Task: estimate the DFT (r2SCAN) result for Ca3Sb (Cmcm).
Answer: mean atomic volume 33.7 Å³/atom

Task: estimate the r²SCAN+rVV10 result for GdHfLiO4 (Pnma).
Answer: mean atomic volume 12.8 Å³/atom

Q: What does DFT (r2SCAN) give for CoSnY (P4/nmm)?
A: The mean atomic volume is 21.9 Å³/atom.

Q: What does DFT (r2SCAN) give for LiN2Sb (R-3m)?
A: The mean atomic volume is 11.1 Å³/atom.